| compound | space group | system | theory | remark | formation energy per atom [eV per atom] |
|---|---|---|---|---|---|
| Mn$_3$Co$_3$Ni$_4$ | P4mm | - | MACE-MPA-0 (machine-learned potential) | - | 0.02 |
| TiPdGe | P4/nmm | - | r²SCAN | - | -0.44 |
| CaMgTi$_2$P$_4$ | P4/mmm | - | GGA-PBE | - | -0.75 |
| InB5N3Sb3 | C2 | - | PBE+D3(BJ) | - | 0.23 |
| Mo$_2$Re$_2$SSe$_7$ | P3m1 | - | rev-vdW-DF2 | - | -0.42 |
| La$_2$CoO$_4$ | I4/mmm | - | GGA-PBE | doubtful: it includes the strain energy of another functional's geometry | -2.63 |
| KLaSn$_2$O$_6$ | P4/mmm | started as P4/mmm | PBEsol+D3 | - | -2.35 |
| PdAu$_6$AgIn$_2$ | P3m1 | - | AM05 | doubtful: it includes the strain energy of another functional's geometry | 0.01 |
| TiMo$_3$N$_4$ | P2/m | - | GGA-PBEsol | - | -0.94 |
| NaScMn$_4$As$_4$ | C2/m | - | MACE-MPA-0 (machine-learned potential) | - | -0.39 |
| CoHfO3 | R-3 | - | r²SCAN | doubtful: it includes the strain energy of another functional's geometry | -2.62 |
| Mo$_2$S$_3$Te | P3m1 | - | r²SCAN+rVV10 | - | -0.81 |
| In$_5$P$_3$As$_2$ | I$\bar{4}$m2 | - | PBEsol+D3(BJ) | - | -0.14 |
| NaAlSi | P4/nmm | - | r²SCAN | - | -0.15 |
| TaNbO$_4$ | Cmmm | - | GGA-PBE | - | -2.58 |
| Co$_2$NiSi$_6$ | P$\bar{3}$m1 | - | GGA-PBE | - | -0.46 |